First-principles data

We ran r²SCAN with HSE06 band edges on NbS on β-Ga2O3(100) (remark: this method failed its lab check) and found that its electron Schottky barrier is 1.05 eV and its hole Schottky barrier is 3.13 eV.